| Formula | System | Method | Remark | out-of-plane polar displacement of cations relative to anions in cation layer 1 [Å] | out-of-plane polar displacement of cations relative to anions in cation layer 2 [Å] | out-of-plane polar displacement of cations relative to anions in cation layer 3 [Å] | out-of-plane polar displacement of cations relative to anions in cation layer 4 [Å] | out-of-plane polar displacement of cations relative to anions in cation layer 5 [Å] | out-of-plane polar displacement of cations relative to anions in cation layer 6 [Å] |
|---|---|---|---|---|---|---|---|---|---|
| short-circuited Pt(001)/BaTiO3(001)/Pt(001) capacitor with a tetragonal P4mm film | 9 cation planes thick, ending in TiO2, fcc Pt strained to fit the film, abrupt single-domain model, polarity named as it started, planes counted from the interface that the polarization points away from | r2SCAN+rVV10 | not checked against measurements; the film lost most of its polarization as it relaxed | -0.05 | 0.01 | 0.01 | 0.01 | 0.01 | 0.00 |